formula, symmetry, theory, volume [Å³ per atom]
BaTaO3, P6_3/mmc, SevenNet-l3i5 (machine-learned potential), 14.9